Formula	System	Theory	Remark	Infrared intensity I⊥ (per cell, field perpendicular to the surface plane) [km/mol]
silicon (001) (clean, 2x1 reconstruction)	band of the symmetric Si-C stretch of C bonded to four Si (mixed with the motion of the slab's own bonds; skeletal bend at C bonded to four Si; one mode per cell) at the reacting site after the step SiH2Cl2(g) → SiHCl2* + H* (at the two atoms of one dimer (bare Si and bare C)), 2.4 nm² per periodic cell	rev-vdW-DF2	not checked against measurements; the product may have lower forms	0.3
hydroxylated (101) face of α-cristobalite SiO2 with 4.9 OH nm⁻² present as single silanols	band of the O-H stretch of hydrogen-bonded OH bonded to Si (the lower in wavenumber of 2 such; one mode per cell) at the reacting site after the step Hf-O-H* + AlMe3 → Hf-O-AlMe2* + CH4 (earlier: HfCl4 binds at O-H and loses Cl as HCl, then H2O replaces the grafted group's Cl with OH, releasing HCl (three times)), 1.6 nm² per periodic cell	r2SCAN+rVV10	not checked against measurements; the product may have lower forms	390